Task: estimate the r2SCAN + T-matrix and Boltzmann transport result for a Cr interstitial defect in zinc-blende GeSi (space group F-43m) (ordered structure, charge state +1, 5 unpaired electrons, free-carrier scattering neglected, defect concentration 1 × 10²⁰ cm⁻³) (remark: this method missed its lab check on dopants that give free carriers; leaves out scattering by the defect's spin or reorientation; the real, disordered material conducts heat much less well).
Answer: 200 K lattice thermal conductivity 85.8 W/(m K), 400 K lattice thermal conductivity 48.8 W/(m K) and 600 K lattice thermal conductivity 35.9 W/(m K)

Task: estimate the r2SCAN + T-matrix and Boltzmann transport result for interstitial Pt in 3C-SiC (space group F-43m) (charge +2, no free-carrier scattering, 1e20 defects/cm³) (remark: this method missed its lab check on dopants that give free carriers; the defect's scattering is probably a little low; may not be converged in the phonon mesh).
Answer: 200 K lattice thermal conductivity 151 W/(m K), 400 K lattice thermal conductivity 114 W/(m K) and 600 K lattice thermal conductivity 90.7 W/(m K)